| formula | system | theory | remark | net spin on the atom (in its Voronoi cell) [electrons] |
|---|---|---|---|---|
| monoclinic hafnium dioxide | cadmium atom occupying a hafnium lattice site (Cd_Hf), charge -1, spin 1/2, about C1 symmetry, nucleus: Hf with 7 O at 1.98 to 2.31 Å, 4.69 Å from the atom with the most spin | DD-PBE0 on HSE06 geometries | this charge is never the stable one | 0.002 |
| 4H-silicon carbide | beryllium atom occupying a carbon lattice site (Be_C), 4H polytype, charge +1, spin 3/2, on the quasi-cubic site of C, about C3v symmetry, nucleus: Si with 3 C at 1.87 Å and 1 Be at 2.10 Å, 2.1 Å from the atom with the most spin, mean of 3 alike | PBEsol on HSE06 geometries | this charge is never the stable one | 0.201 |